Calculated properties

[DD-RSH-CAM] wurtzite indium(III) nitride [P6_3mc, hexagonal], Ar interstitial (remark: a lower state may be missing; this method missed its lab check): only thermodynamically stable charge state = 0.00 e
[DD-r²SCAN] cubic yttria [Ia-3, cubic], Hf substituting for Y neighboring F substituting for O, lowest-energy structure taken separately for each charge (remark: the pair may not be bound; its two charges lie on unlike sites or axes; not checked against measurements): transition level (+2/0) above E_v = 5.39 eV, pressure dependence of the (+2/0) level above E_V, d(E_T − E_V)/dP = 8 meV/GPa, pressure coefficient of the depth of the (+2/0) charge transition level below the conduction band edge = 21 meV/GPa
[r²SCAN+rVV10] bare Ir(111), band of the skeletal bend at CH bonded to two C and Pt (mixed with the skeletal bend at C bonded to three C; the lower in wavenumber of 2 such; 2 modes per cell) at the reacting site after the step Pt(MeCp)Me3 → Pt(MeCp)Me2* + Me*, 1.0 nm² cell (remark: other bonds also changed, which the equation doesn't show; the product may have lower forms): relative weight of the specified vibration in the band = 30 %
[HSE06] a regular As-As bond near the interface of Al2O3 on As-terminated GaAs(001), 1.0 Å into the GaAs from interface 1, the upper As-terminated (001) face of GaAs against Al2O3, total charge 0, reaction: among the atoms of As-As + HF, a step that breaks As-H and forms As-H (remark: one path at one site in one model; a more direct path may be much lower; not checked against measurements): forward reaction barrier = 1.66 eV, activation energy for the reverse reaction, E_a,r = 1.11 eV
[r²SCAN] SiC (silicon carbide) [F-43m, cubic], Si-site Cr at the 90° C-core Shockley partial, Burgers vector 1/6⟨112⟩, line along ⟨110⟩, glide plane (111), core structure: glide set, with the double-period reconstruction, one defect per 12.3 Å of line: Cr nearest-neighbour distance at the dislocation core (q = 0) = 1.89 Å, Löwdin atomic charge of Cr at the dislocation core (defect charge state 0) = 1.10 e, local magnetic moment of Cr at the dislocation core, charge state 0 (Hirshfeld partitioning) = 2.09 μ_B, distance of the lowest-energy site from the dislocation core centre, charge state 0 = 0.7 Å, Voronoi excess volume, before segregation, of its most favourable core site at charge 0 = 5.1 %
[HSE06-D3(BJ)//r²SCAN+rVV10 with a CCSD(T) cluster correction] α-cristobalite SiO2(101) surface with 4.9 single silanols/nm², etch step (*O)3SiF + HCl(g) + NH3(g) → (*O)2SiClF + *OH + NH3(g) (HCl breaking the Si-O back bond, with NH3 as the proton's relay), lateral cell size: 1.63 nm² (remark: not checked against measurements; the product is barely a minimum): reaction energy before product desorption (relative to isolated reactants) = 0.35 eV
[r²SCAN] a-InGaZnO (In:Ga:Zn = 2:1:3), Zn atom (bonded to 4 O; 3.49 Å from the defect) at an O vacancy (charge 0; the missing O was bonded to 3 In and 1 Zn; nearest metals Zn at 1.9 Å, In at 1.9 Å, In at 2.1 Å, In at 2.3 Å and Ga at 3.3 Å) (remark: such values missed their lab check; a learned potential made the glass): ⁶⁷Zn NMR quadrupolar coupling parameter C_Q = 12.8 MHz, asymmetry η_Q of the quadrupole coupling tensor = 0.89
[LDA on r²SCAN+rVV10 geometries] cerium substituted on the hafnium site at the 180° domain wall on (100) in ferroelectric Pca2_1 HfO2, tetragonal mode flipped across the wall, polar layers aligned, charge state 0, fractional position (0, 0, 0) in the non-polar parent cell, 1 defect per 51 Å² of wall, O passing through the cation plane as the wall moves (remark: not checked against measurements): domain-wall step barrier through the defect, easier direction = 0.013 eV, energy barrier for the DW to step through the point defect, hard direction of motion = 0.236 eV, overall barrier to wall passage through the defect, lower-barrier direction = 0.387 eV, overall migration barrier of the domain wall past the defect in the harder direction = 0.423 eV, domain-wall motion barrier without the defect, for the same wall area = 0.124 eV
[r²SCAN+rVV10//rev-vdW-DF2] reaction HfCpCl3(g) → 1/4 HfC(s) + 7/2 C(s) + 3/4 HfCl4(g) + 5/4 CH4(g) (remark: this method missed its lab check, putting depositions too far uphill): electronic energy change of the reaction, ΔE = -1.40 eV, Gibbs reaction energy at 200 °C, all gases at 1 bar each = -1.96 eV, Gibbs reaction energy at 300 °C, all gases at 1 bar each = -2.06 eV, Gibbs reaction energy at 400 °C, all gases at 1 bar each = -2.15 eV
[r²SCAN] a-InGaZnO (In:Ga:Zn = 2:1:2), O atom (bonded to 1 In, 1 Ga and 2 Zn; 3.87 Å from the defect) at an O vacancy holding one H (charge -1; as H on metal; the missing O was bonded to 1 In, 1 Ga and 1 Zn; nearest metals Ga at 1.8 Å, Zn at 1.9 Å, Zn at 2.5 Å, In at 2.7 Å and Ga at 3.6 Å) (remark: such values missed their lab check; a learned potential made the glass; it may ionize in a larger cell; metals trap two of the electrons, and in HSE06 such forms are almost never as stable as charge +1): ¹⁷O QCC (C_Q) = 1.57 MHz, asymmetry η_Q of the quadrupole coupling tensor = 0.69
[r²SCAN with half a core hole] amorphous gallium zinc oxide with an atomic Ga:Zn ratio of 1:2, O atom (neighbours Ga at 1.85 Å (which has 4 O), Zn at 1.97 Å (3 O), Zn at 2.06 Å (3 O), Zn at 2.09 Å (5 O); 2.75 Å from the defect) at an O vacancy (charge 0; the missing O was bonded to 1 Ga and 2 Zn; nearest metals Ga at 1.5 Å, Zn at 1.6 Å, Zn at 2.0 Å, Ga at 3.1 Å and Zn at 3.6 Å), spectral broadening 1 eV, measured ZnO peak used as the energy calibration standard (remark: not checked against measurements; a learned potential made the glass): cross section at the 1st of 2 maxima in the O K-edge NEXAFS spectrum = 1.07 Mb, O K-edge absorption cross section at the 2nd of 2 peaks = 0.76 Mb
[HISS] interstitial H near the interface of SiO2 on the polar faces of Al0.25Ga0.75N, 1.5 Å into the amorphous SiO2 from interface 1, the metal face, (0001), of Al0.25Ga0.75N against SiO2, bonded to 1 N at charge +1, bonded to 1 Al at charge -1, Fermi level at the VBM of Al0.25Ga0.75N, against H2 molecules (remark: one site in one model; the H stays a proton, with its electrons on the stack's own atoms; not checked against measurements): E^f (q = 0) = 1.57 eV
[r²SCAN] monoclinic HfO2 [P21/c], Ba on Hf's site next to F on O's site, charge -3, on the O site with 3 Hf at 2.04 to 2.14 Å (remark: such values missed their lab check): initial-state O 1s core-level binding energy shift relative to the pristine crystal for an atom 2.5 Å from the defect center = -1.02 eV, initial-state O 1s core-level binding energy shift relative to the pristine crystal for an atom 2.7 Å from the defect center = -0.88 eV, initial-state O 1s core-level binding energy shift relative to pristine bulk for an atom 2.9 Å from the defect center (3rd highest value among 3 inequivalent site types at that distance) = -0.78 eV, initial-state O 1s core-level binding energy shift relative to the pristine crystal for an atom 2.9 Å from the defect center (2nd highest value among 3 inequivalent site types at that distance) = -0.66 eV, initial-state O 1s core-level binding-energy shift relative to the perfect crystal (single atom 2.9 Å from the defect center, highest value among 3 inequivalent sites at that distance) = -0.23 eV, initial-state O 1s core-level binding energy shift relative to the pristine crystal for an atom 3.0 Å from the defect center = -0.90 eV
[r²SCAN+rVV10] a shorted capacitor of polar (Pca21) HfO2 (001) between Mo(110) electrodes, 8 cation planes thick, bcc Mo strained to fit the film, abrupt single-domain model, polarization counted from cubic fluorite, with 1/2 O added for each outermost cation at its top interface, polarized toward the top interface, planes counted from the interface that the polarization points away from (remark: not checked against measurements): polar cation–anion off-centring along the film normal in cation layer 2 = 0.26 Å, polar cation–anion off-centring along the film normal in cation layer 3 = 0.28 Å, polar cation–anion off-centring along the film normal in cation layer 4 = 0.28 Å, polar cation–anion off-centring along the film normal in cation layer 5 = 0.28 Å, polar cation–anion off-centring along the film normal in cation layer 6 = 0.28 Å, polar cation–anion off-centring along the film normal in cation layer 7 = 0.28 Å
[r²SCAN] an extra Rh atom in hydrogenated amorphous silicon, with 10% H, charge +1, Fermi level at mid-gap, mean over cells' lowest sites (remark: not checked against measurements; a learned potential made the glass; the glass settled further in some cells): incorporation energy with respect to bulk Rh = -1.40 eV, E_sol vs. isolated Rh atom = -6.81 eV
[optB88-vdW//rev-vdW-DF2] splitting of chemisorbed AlF2I into adsorbed AlFI and a fluorine adatom on Al-terminated NiAl(100) (remark: the same calculation in rev-vdW-DF2 missed its lab check): activation energy from the adsorbed reactant = 0.51 eV, energy of the activated complex relative to the reactant in the gas phase = -2.47 eV